Simulation summary

vdW-DF-cx gives a two-dimensional structure of HPbOI a computed width of the largest electronic gap close to E_F of 2.709 eV and a computed highest occupied to lowest unoccupied eigenvalue gap of 2.709 eV. DFT (PBEsol) gives IrRu8 (space group I4/mmm) a volume per atom of 13.4 Å³/atom. DFT (r2SCAN) gives a (10-10)-oriented surface of Ta2CoAl3 (space group P6_3/mmc) (film thickness 13.2 Å) an E_vac − E_F of 4.09 eV. DFT-LDA predicts that a selenium-for-tellurium substitution (SeTe) (next to 3 Cu and 1 Sn) in Cu2SnTe3 (space group Cm) (1 out of 15) (remark: doubtful: it includes the strain energy of another functional's geometry) has a substitutional energy of -0.32 eV. GAM predicts that the (100) surface of Pb5S3SeTe (space group Imm2) (8.5 Å film) has an EA of 3.42 eV. r²SCAN+SOC gives a neutral vacancy on the niobium sublattice (VNb) (site 3 of 3) in Nb5WC2N4 (space group Imm2) (relative to the pure elements, supercell of 24 atoms) (remark: doubtful: it includes the strain energy of another functional's geometry) an energy of formation of 5.24 eV. DFT (r2SCAN) gives V12Co3Pd (space group Fm-3) a volume per atom of 12.7 Å³/atom. PBEsol+D3 predicts that the (010) surface of SrMg2O3 (space group Immm) (4.1 Å film) has an E_vac − E_VBM of 4.70 eV. MS-B86bl predicts that a neutral vacancy on the barium sublattice (VBa) (next to 2 Cu, 2 Ge and 8 Si) in Ba2CuGeSi2 (space group Fmmm) (24-atom host supercell) has a near-Fermi-level density of states (DOS, window half-width ≈ 0.4 eV) of 0.402 states/eV per atom. DFT (r2SCAN) predicts that a (001)-oriented surface of CaPdIn2 (space group Cmcm) (film thickness 7.7 Å) has a mean nearest-neighbour distance of 2.782 Å, an extent of the slab's atomic coordinates along the surface normal of 6.760 Å and a minimum interatomic distance of 2.734 Å. hybrid DFT (HSE06) predicts that a bismuth-for-tin substitution (BiSn) in AuSn2 (space group C2/c) (1 out of 16) has a substitutional energy of 0.18 eV. BEEF-vdW gives a neutral Ga vacancy in MnRuFeGa (space group R3m) (32-atom cell) a near-Fermi-level density of states (DOS, window half-width ≈ 0.4 eV) of 0.895 states/eV per atom, a near-E_F spin polarization of -13.14 %, a net spin magnetisation per cell of 1.989 μ_B and a largest local magnetic moment (spin contribution) of 2.538 μ_B. DFT (PBEsol) predicts that a (110)-oriented surface of RhCoAl2 (space group Fm-3m) (film thickness 16.4 Å) has a near-Fermi-level density of states (DOS, window half-width ≈ 0.2 eV) of 0.396 states/eV per atom. r²SCAN+D3(BJ) gives In substituting for Ge (next to 1 Ge and 3 P) in Ge3AsP2 (space group C2/m) (1 in 18) an a of 15.64 Å, a b-axis length of 3.701 Å, a c of 9.504 Å, an average nearest-neighbor distance at the 4-coordinate dopant site of 2.550 Å and a relative change in mean atomic volume of -0.906 %. TM predicts that a neutral vacancy on the gold sublattice (VAu) in Ti3Ru2Au (space group P4/mmm) (24-atom host supercell) has a near-Fermi-level density of states (DOS, window half-width ≈ 0.4 eV) of 0.737 states/eV per atom. DFT (PBEsol) gives Cs2KInF4 (space group Cm) a low-frequency dielectric constant of 12.8.